Calculated properties

reaction MoCp(CO)2(NO)* → Mo(CO)2(NO)* + (Cp)* on Mo(321); harmonic transition-state theory on r2SCAN+rVV10//rev-vdW-DF2 (remark: the same calculation in rev-vdW-DF2 missed its lab check on barriers; it probably has a faster way to split; only an estimate, as no saddle converged; further bonds break past the saddle); lg(k_fwd/s⁻¹) at 200 °C: 0.5; lg(k_fwd/s⁻¹) at 300 °C: 3.0; lg(k_fwd/s⁻¹) at 400 °C: 4.8; log10(k_rev/s⁻¹) at 300 °C, per site at unit coverages: -6.3; base-10 logarithm of the reactive sticking coefficient at 300 °C: 0.0
I transfer from adsorbed MoI4 to the Mo/Si-terminated tetragonal MoSi2(110) surface to give MoI3* and I*; harmonic transition-state theory on r2SCAN+rVV10//rev-vdW-DF2 (remark: the same calculation in rev-vdW-DF2 missed its lab check on barriers; the saddle has no imaginary mode on a rigid slab); lg(k_fwd/s⁻¹) at 200 °C: 6.9; lg(k_fwd/s⁻¹) at 300 °C: 8.0; lg(k_fwd/s⁻¹) at 400 °C: 8.7; log10(k_rev/s⁻¹) at 300 °C, per site at unit coverages: 11.9; base-10 logarithm of the reactive sticking coefficient at 300 °C: 0.0
the reaction Rh(CH3C(O)CHC(CH2)O)(CO)2* → Rh(CO)2* + CH3C(O)CHC(CH2)O* on Rh(211); harmonic transition-state theory on rev-vdW-DF2 (remark: this method missed its lab check on barriers; an earlier saddle may be higher); lg(k_fwd/s⁻¹) at 200 °C: 5.3; lg(k_fwd/s⁻¹) at 300 °C: 6.5; lg(k_fwd/s⁻¹) at 400 °C: 7.3; log10(k_rev/s⁻¹) at 300 °C, per site at unit coverages: 4.9
elementary step CHCHCHCHCH* + * → CHCHCHCHC* + H* on W(110); harmonic transition-state theory on optB88-vdW//rev-vdW-DF2 (remark: the same calculation in rev-vdW-DF2 missed its lab check on barriers); lg(k_fwd/s⁻¹) at 200 °C: 10.2; lg(k_fwd/s⁻¹) at 300 °C: 10.8; lg(k_fwd/s⁻¹) at 400 °C: 11.2; log10(k_rev/s⁻¹) at 300 °C, per site at unit coverages: 4.6
SiHCH2CHCH2* → CH2CHCH2* + SiH* on Si-terminated NiSi2(111); harmonic transition-state theory on r2SCAN+rVV10//rev-vdW-DF2 (remark: the same calculation in rev-vdW-DF2 missed its lab check on barriers; no saddle, as the path falls straight to the products); lg(k_fwd/s⁻¹) at 200 °C: 6.6; lg(k_fwd/s⁻¹) at 300 °C: 7.9; lg(k_fwd/s⁻¹) at 400 °C: 8.9; log10(k_rev/s⁻¹) at 300 °C, per site at unit coverages: 11.7
reaction Ru(acac)2(CO)* → Ru(acac)2* + CO* on Al-terminated RuAl(100), acac: acetylacetonate; harmonic transition-state theory on RPBE//rev-vdW-DF2 (remark: the saddle has no imaginary mode on a rigid slab); lg(k_fwd/s⁻¹) at 200 °C: -7.0; lg(k_fwd/s⁻¹) at 300 °C: -3.6; lg(k_fwd/s⁻¹) at 400 °C: -1.2; log10(k_rev/s⁻¹) at 300 °C, per site at unit coverages: 2.8
surface reaction C2(ad) → 2 C(ad) on the (Al,Ni)-terminated NiAl(110) slab; harmonic transition-state theory on optB88-vdW//rev-vdW-DF2 (remark: the same calculation in rev-vdW-DF2 missed its lab check on barriers; a much lower path may exist); lg(k_fwd/s⁻¹) at 200 °C: -8.0; lg(k_fwd/s⁻¹) at 300 °C: -4.3; lg(k_fwd/s⁻¹) at 400 °C: -1.7; log10(k_rev/s⁻¹) at 300 °C, per site at unit coverages: -1.4
cleavage of adsorbed TiNBr3 into adsorbed TiBr3 and one N adatom on the (N,Ti)-terminated (100) face of TiN; harmonic transition-state theory on r2SCAN+rVV10//rev-vdW-DF2 (remark: the same calculation in rev-vdW-DF2 missed its lab check on barriers; the saddle has no imaginary mode on a rigid slab); lg(k_fwd/s⁻¹) at 200 °C: -16.0; lg(k_fwd/s⁻¹) at 300 °C: -10.9; lg(k_fwd/s⁻¹) at 400 °C: -7.4; log10(k_rev/s⁻¹) at 300 °C, per site at unit coverages: 11.4
reaction Ti(N(CH3)2)2* → Ti(N(CH3)2)* + N(CH3)2* on Si-terminated C49-TiSi2(021) (axes a < c < b); harmonic transition-state theory on rev-vdW-DF2 (remark: this method missed its lab check on barriers); lg(k_fwd/s⁻¹) at 200 °C: 9.6; lg(k_fwd/s⁻¹) at 300 °C: 10.2; lg(k_fwd/s⁻¹) at 400 °C: 10.7; log10(k_rev/s⁻¹) at 300 °C, per site at unit coverages: 7.4
the reaction SiCl2* → SiCl* + Cl* on Si-terminated CoSi2(111) precovered with 16.1 Si per nm², 1.12 nm² cell; harmonic transition-state theory on rev-vdW-DF2 (remark: this method missed its lab check on clean surfaces' barriers); lg(k_fwd/s⁻¹) at 200 °C: 7.1; lg(k_fwd/s⁻¹) at 300 °C: 8.1; lg(k_fwd/s⁻¹) at 400 °C: 8.8; log10(k_rev/s⁻¹) at 300 °C, per site at unit coverages: 6.2; base-10 logarithm of the reactive sticking coefficient at 300 °C: 0.0
the reaction AlH(N(CH3)2)* → Al(N(CH3)2)* + H* on Al-terminated θ-CuAl2(001); harmonic transition-state theory on optB88-vdW//rev-vdW-DF2 (remark: the same calculation in rev-vdW-DF2 missed its lab check on barriers); lg(k_fwd/s⁻¹) at 200 °C: 3.9; lg(k_fwd/s⁻¹) at 300 °C: 5.5; lg(k_fwd/s⁻¹) at 400 °C: 6.6; log10(k_rev/s⁻¹) at 300 °C, per site at unit coverages: 9.8
reaction Ir(MeCp)* + O* → Ir(cyclo[C(CH2)CHCHCHCH])* + OH* on Ir(111); harmonic transition-state theory on r2SCAN+rVV10//rev-vdW-DF2 (remark: the same calculation in rev-vdW-DF2 missed its lab check on barriers; the barrier may be too low, as DFT didn't follow the whole path); log10 of the site-normalized forward rate constant in s⁻¹ at unit coverages, 200 °C: -1.1; log10 of the site-normalized forward rate constant in s⁻¹ at unit coverages, 300 °C: 1.3; log10 of the site-normalized forward rate constant in s⁻¹ at unit coverages, 400 °C: 2.9; log10(k_rev/s⁻¹) at 300 °C, per site at unit coverages: 4.7